Simulation summary

| Formula | Theory | Remark | Result |
|---|---|---|---|
| In0.875Al0.0625Ga0.0625P/GaAs0.5Sb0.5 on InP(001) | HSE06 + SOC | - | band offset CBM(GaAs₀.₅Sb₀.₅) − CBM(In₀.₈₇₅Al₀.₀₆₂₅Ga₀.₀₆₂₅P) 0.083 eV; band offset VBM(In₀.₈₇₅Al₀.₀₆₂₅Ga₀.₀₆₂₅P) − VBM(GaAs₀.₅Sb₀.₅) -0.798 eV; calculated energy gap of In₀.₈₇₅Al₀.₀₆₂₅Ga₀.₀₆₂₅P 1.456 eV; calculated energy gap of GaAs₀.₅Sb₀.₅ 0.741 eV |
| film of orthorhombic CsS(101) on monoclinic Lu₂SiO₅(201̄) | r2SCAN+rVV10 | - | ideal work of separation (W_sep) 0.66 J m⁻²; shortest interfacial contact distance 2.76 Å; interface dipole -2.72 eV |
| crystalline Re₃Ni–a-ZrO₂ interface, with 7 O/nm² at the interface | r2SCAN with HSE06 band edges | a learned potential made the glass; doubtful | Schottky barrier to the valence band 2.842 eV |
| VNi₂Ga on AlAs(001) | r2SCAN meta-GGA | - | interface energy per unit area 0.58 J m⁻² |
| a-GaNdO₃/4H-SiC | r2SCAN with hybrid band edges | a learned potential made the glass; 4f levels left out | valence band offset (VBO, barrier for holes) 1.971 eV |
| Ag(001) on HfGeO4(001) (scheelite structure) | r2SCAN+rVV10 | this method failed a lab check: a work of adhesion's change between two substrates | separation work 0.60 J m⁻²; Wad (capped at 2γ_metal) 0.60 J m⁻²; θc 122 deg |
| rhombohedral InBO₃(101̄1) with a trigonal Se(101̄0) overlayer | r2SCAN+rVV10 with HSE06 band edges | - | band offset VBM(Se) − VBM(InBO₃) 2.00 eV; band offset CBM(Se) − CBM(InBO₃) -1.19 eV |
| Zn on AlGaN₂(0001) | r2SCAN meta-GGA | - | interface energy per unit area 1.19 J m⁻² |
| Fm-3m Ca(100) on P4/nmm SnO(001) | r2SCAN+rVV10 with HSE06 band edges | this method failed a lab check: a barrier's change between two metals on one substrate | Schottky barrier to the conduction band -0.02 eV; Schottky barrier to the valence band 0.27 eV |
| GeI₂/GaS heterobilayer | r2SCAN+rVV10 | - | adhesion energy 11.22 meV Å⁻²; van der Waals gap 3.605 Å; interface dipole -0.024 eV |
| film of rhombohedral KLuS₂(0001) on trigonal CaIr₂P₂(0001) | r2SCAN+rVV10 | - | ideal work of separation (W_sep) 0.45 J m⁻²; shortest interfacial contact distance 3.27 Å; interface dipole -2.88 eV |
| In₀.₃₁₂₅Al₀.₃₇₅Ga₀.₃₁₂₅Sb/InₓGa₁₋ₓAs (x = 0.875) heterostructure on a (110) GaSb substrate | HSE06 + SOC | - | band offset CBM(In₀.₈₇₅Ga₀.₁₂₅As) − CBM(In₀.₃₁₂₅Al₀.₃₇₅Ga₀.₃₁₂₅Sb) -1.209 eV; band offset VBM(In₀.₃₁₂₅Al₀.₃₇₅Ga₀.₃₁₂₅Sb) − VBM(In₀.₈₇₅Ga₀.₁₂₅As) 0.562 eV; calculated energy gap of In₀.₃₁₂₅Al₀.₃₇₅Ga₀.₃₁₂₅Sb 0.824 eV; calculated energy gap of In₀.₈₇₅Ga₀.₁₂₅As 0.177 eV |
| a-B₂Ge₂O₇/4H-SiC | r2SCAN with hybrid band edges | a learned potential made the glass | valence band offset (VBO, barrier for holes) 3.51 eV |
| film of cubic PbSe(110) on monoclinic As₂Se₃(010) | r2SCAN+rVV10 | - | ideal work of separation (W_sep) 0.39 J m⁻²; shortest interfacial contact distance 3.37 Å; interface dipole 0.18 eV |
| Hf₃Ti–a-HfO₂ interface | r2SCAN meta-GGA | a learned potential made the glass; this method failed a lab check: effective work function on HfO₂ | effective gate work function φm,eff 3.616 eV |
| rhombohedral PdCoO₂(011̄2)/wurtz-stannite Cu₂HgSiSe₄(010) | r2SCAN+rVV10 with HSE06 band edges | this method failed a lab check: a barrier's change between two metals on one substrate | Schottky barrier to the conduction band 0.24 eV; Schottky barrier to the valence band 0.80 eV |
| film of cubic HfN(100) on orthorhombic Sc₂S₃(001) | r2SCAN+rVV10 | - | shortest interfacial contact distance 2.38 Å; interface dipole -2.07 eV |
| R-3m PtTe(0001) on I41/amd ZrSiO4(100) | r2SCAN+rVV10 | - | shortest interfacial contact distance 3.15 Å; interface dipole -0.11 eV |
| film of trigonal Sb₂Te(0001) on cubic FeNi₃(111) | r2SCAN+rVV10 | - | ideal work of separation (W_sep) 1.73 J m⁻²; shortest interfacial contact distance 2.57 Å; work function of Sb₂Te minus that of FeNi₃ -0.88 eV |
| tetragonal Mn₂Au(103)/monoclinic LaVO₄(010) | r2SCAN+rVV10 with HSE06 band edges | this method failed a lab check: a barrier's change between two metals on one substrate | Schottky barrier to the conduction band 0.60 eV; Schottky barrier to the valence band 4.52 eV |
| film of rhombohedral Ga₇Te₁₀(011̄2) on tetragonal AgTaF₆(001) | r2SCAN+rVV10 | - | ideal work of separation (W_sep) 0.63 J m⁻²; shortest interfacial contact distance 1.94 Å; interface dipole -0.28 eV |
| a-Lu₀.₆Si₀.₄O₁.₇/4H-SiC | dielectric-dependent PBE0 | a learned potential made the glass | calculated Eg of the dielectric 6.796 eV |
| amorphous SiO₂/largely crystalline HfO₂ with a mixed oxide layer of 75% Nb and 25% Mg | r2SCAN with HSE06's opening | a learned potential made the glass | calculated slab Eg 4.094 eV |
| β-(AlₓIn₁₋ₓ)₂O₃ (x = 0.75)/β-AlInₓGa₁₋ₓO₃ (x = 0.25) heterostructure on a (010) β-AlIn₀.₂₅Ga₀.₇₅O₃ substrate | a dielectric-dependent hybrid + SOC | this method failed a lab check: barrier for holes | band offset VBM(β-Al₁.₅In₀.₅O₃) − VBM(β-AlIn₀.₂₅Ga₀.₇₅O₃) -0.172 eV |
| film of tetragonal BaNb₄O₆(001) on orthorhombic In₄Se₃(010) | r2SCAN+rVV10 | this method failed a lab check: work of separation | ideal work of separation (W_sep) 0.55 J m⁻² |
| film of orthorhombic ZrPtGe(001) on cubic BAs(111)B | r2SCAN+rVV10 | this method failed a lab check: work of separation | ideal work of separation (W_sep) 2.49 J m⁻² |
| cubic SrO(100) with a monoclinic Cu₂SnS₃(010) overlayer | r2SCAN+rVV10 with HSE06 band edges | - | band offset VBM(Cu₂SnS₃) − VBM(SrO) 1.01 eV; band offset CBM(Cu₂SnS₃) − CBM(SrO) -3.16 eV |
| film of defect chalcopyrite ZnAl₂Se₄(100) on hexagonal GaN(112̄0) | r2SCAN+rVV10 | - | ideal work of separation (W_sep) 0.35 J m⁻²; shortest interfacial contact distance 2.60 Å; interface dipole -0.97 eV |
| Ba(110)/rhombohedral perovskite-type LaAlO₃(112̄0) stack | r2SCAN+rVV10 | this method failed a lab check: a work of adhesion's change between two substrates | separation work 1.08 J m⁻²; Wad (capped at 2γ_metal) 0.80 J m⁻²; θc 0 deg |
| P-6m2 TaN(10-10) on C2/m CuNbO3(110) | r2SCAN+rVV10 with HSE06 band edges | this method failed a lab check: a barrier's change between two metals on one substrate | Schottky barrier to the conduction band 1.12 eV; Schottky barrier to the valence band 1.12 eV |
| MoSi2 on Si(110), with segregated As | r2SCAN meta-GGA | - | interface energy per unit area 1.62 J m⁻² |
| monolayer antimonene on Co(10-10) | r2SCAN+rVV10 with HSE06 band edges | the sheet didn't stay whole; this method failed a lab check: a barrier's change between two contacts, against spectra | Schottky barrier to the conduction band 1.004 eV; Schottky barrier to the valence band 0.465 eV |